r2SCAN run on (112̄0)-oriented lithium borocarbide surface (space group P6₃/mmc, #194), 6.9-Å-thick slab finished: calculated band gap = 1.39 eV
evGW0@r2SCAN run on Sr2NiPdSe4 (space group C2/m) finished: calculated band gap = 0.70 eV
GW (G0W0@PBEsol) run on ordered GeSe₀.₇₅Te₀.₂₅ (space group P2₁/m, #11), two-dimensional (2D) nanosheet, number of layers: 1 finished: calculated band gap = 1.94 eV
HISS run on (001)-oriented dimagnesium silicide surface (space group Pnma, #62), 12.0-Å-thick slab finished: calculated band gap = 0.00 eV [observed: bulk Mg2Si (antifluorite, Fm-3m): band gap = 0.77 eV (0 K)]
HSE12s run on Y₃Al (space group Pm3̄m, #221) finished: calculated band gap = 0.00 eV
HISS+SOC run on (112̄0)-oriented LiLuSTe surface (space group P3m1, #156), 8.2-Å-thick slab finished: calculated band gap = 3.33 eV
HSE06 run on (010)-oriented ordered Cd₀.₂Hg₀.₈S₀.₄Se₀.₆ surface (space group Imm2, #44), 8.5-Å-thick slab finished: calculated band gap = 1.45 eV
HSE06 run on MoCoNi₂ (space group Cmcm, #63) finished: calculated band gap = 0.00 eV
HSE06 run on (001)-oriented Ba₂CuP₂O₈ surface (space group C2/m, #12), 19.8-Å-thick slab (remark: not the ground state) finished: calculated band gap = 3.59 eV
HSE06 run on (110)-oriented Ga₂SiSe surface (space group I4̄2d, #122), 10.0-Å-thick slab finished: calculated band gap = 1.32 eV
HSEsol run on (100)-oriented copper(II) tantalate surface (space group P1̄, #2), 10.9-Å-thick slab (remark: not the ground state) finished: calculated band gap = 3.20 eV [observed: bulk CuTa2O6 (phase not stated): band gap = 2.4 eV]
HSE06 run on Cu3NiTe4 (space group P-43m) finished: calculated band gap = 0.00 eV
HSE06 run on (100)-oriented K₄H₃F surface (space group I4/mmm, #139), 8.2-Å-thick slab finished: calculated band gap = 3.79 eV
HSE06 run on potassium metaniobate (space group P4mm, #99) finished: calculated band gap = 2.91 eV
HISS run on Zr₂TiS₆ (space group C2/m, #12), two-dimensional (2D) nanosheet, 2 monolayers finished: calculated band gap = 1.86 eV
HSE06 run on VAl₅, (101̄0) surface slab, t_film ≈ 13 Å, surface ∥ parent {11-20}_hex, In replacing the outermost Al finished: calculated band gap = 0.00 eV
HISS run on (100)-oriented strontium dioxide surface (space group Immm, #71), 18.9-Å-thick slab finished: calculated band gap = 4.12 eV
r2SCAN run on Ti₄Rh₈NiPd₃ (space group I4/mmm, #139) finished: calculated band gap = 0.00 eV
LDA run on (0001)-oriented Fe₂Al surface (space group P3̄m1, #164), 7.6-Å-thick slab finished: calculated band gap = 0.00 eV
HSE06 run on ordered PtGe₀.₅Sn₀.₅ (space group Pmmn, #59) finished: calculated band gap = 0.00 eV
r2SCAN+rVV10 run on GST-124 (space group Pbam, #55) (remark: doubtful: the gap is so narrow that the bands may be crossed or inverted) finished: calculated band gap = 0.12 eV
HSE06 run on LaY₃Hf₂Zr₂O₁₄ (space group C2/m, #12) finished: calculated band gap = 4.91 eV
r2SCAN run on Y₃Sc₂ (space group R3̄m, #166) finished: calculated band gap = 0.00 eV
vdW-DF2 run on (100)-oriented Zr₃SnN surface (space group Cmcm, #63), 5.1-Å-thick slab finished: calculated band gap = 0.00 eV
HISS+SOC run on Ge2SbTe3 (space group P21/m) finished: calculated band gap = 0.00 eV
HSEsol run on (001)-oriented TiAu₂Zn₂ surface (space group Cmcm, #63), 8.6-Å-thick slab finished: calculated band gap = 0.00 eV
HISS run on (101)-oriented V₈Sn surface (space group I4/mmm, #139), 5.8-Å-thick slab finished: calculated band gap = 0.00 eV
r2SCAN run on RbLiCdTe₂ (space group I4̄m2, #119) finished: calculated band gap = 1.96 eV
sX-LDA run on BaSi2 (space group P4332), (001) surface, 15.0 Å film finished: calculated band gap = 0.00 eV [observed: bulk BaSi2 (orthorhombic BaSi2 type, Pnma): band gap = 1.3 eV (300 K, indirect)]
TASK run on (110)-oriented In₂SnSe surface (space group I4̄2d, #122), 9.0-Å-thick slab finished: calculated band gap = 1.35 eV
rev-vdW-DF2 run on BSe (space group R3m), sheet, 2 layers finished: calculated band gap = 2.35 eV
r2SCAN run on (100)-oriented RhCu₅ surface (space group Cmmm, #65), 7.3-Å-thick slab finished: calculated band gap = 0.00 eV